Calculations on As substituting for Si at the Σ5 (210)[001] symmetric tilt grain boundary in diamond-cubic Si (substituting for Si 1.9 Å from the boundary plane, charge 0, one solute atom per 0.99 nm²) with r²SCAN (remark: not checked against measurements; a carrier is delocalized, so it depends on the cell's size) yield an impurity segregation energy with respect to the substitutional position in bulk Si (negative = attractive) of 0.00 eV.